Crystal & Space group & System & Theory & Remark & Result \\
\hline
MgZnSe2 & Cm & neutral Mg vacancy (site 2 of 4), 32-atom cell, from the pure elements & GGA-PBEsol & doubtful & formation enthalpy 4.85 eV \\
cubic TiW2Mn & F-43m & - & GGA-PBEsol & - & second-order elastic constant C44 91.97 GPa; Poisson's ratio ν_H in the Hill approximation 0.317; longitudinal sound speed in the polycrystalline material 5.407 km s⁻¹; polycrystalline shear wave velocity 2.801 km s⁻¹; Debye temperature (elastic) 385.1 K \\
orthorhombic Hf3Ti2NbCoSb2 & Amm2 & - & HSE & - & computed electronic band gap 0.00 eV \\
hexagonal Hf6GaP2 & P-62m & - & GGA-PBEsol & - & second-order elastic constant C33 219.3 GPa; second-order elastic constant C44 97.83 GPa; Poisson's ratio ν_H in the Hill approximation 0.264; longitudinal sound speed in the polycrystalline material 4.622 km s⁻¹; polycrystalline shear wave velocity 2.617 km s⁻¹; Debye temperature (elastic) 330.3 K \\
hexagonal TaWCo4(10-10) surface & P63mc & 4.0 Å film & HSE & - & density of states within about 0.2 eV of the Fermi energy 0.259 states/eV per atom; spin polarisation in the vicinity of the Fermi level -28.98 %; largest atomic spin magnetic moment 2.115 μ_B \\
PtPd2Te6 & - & (11-20) film, about 10 Å thick ({10-10} on the underlying hexagonal axes), with S for the outermost Te & vdW-DF3-opt2 & - & electron work function 5.70 eV \\
hexagonal Sb2Te & P-3m1 & Sn(Sb) (site 1 of 3), 1 in 24 & HISS & - & density of states within about 0.4 eV of the Fermi energy 0.119 states/eV per atom \\
tetragonal SnGe3Si6 & I-4m2 & Vac(Ge)⁰ (site 1 of 2), 30-atom cell, from the pure elements & r²SCAN+SOC & doubtful: it includes the strain energy of another functional's geometry & formation enthalpy 3.90 eV \\
tetragonal Zr2InAl & I-4m2 & vanadium incorporated on the Zr sublattice (site 1 of 2), 1 in 18 & TM & - & density of states within about 0.4 eV of the Fermi energy 0.627 states/eV per atom \\
orthorhombic Mg5Pt6Ni & Immm & Vac(Mg)⁰ (site 3 of 3), 36-atom cell & r²SCAN & - & density of states within about 0.4 eV of the Fermi energy 0.506 states/eV per atom \\
orthorhombic Ca3SiO & Imma & - & HSE & - & harmonic average of the effective mass of holes over crystal directions 0.129 m_e \\
orthorhombic SrTcO3 & Imma & - & TASK & - & density of states within about 0.4 eV of the Fermi energy 0.613 states/eV per atom \\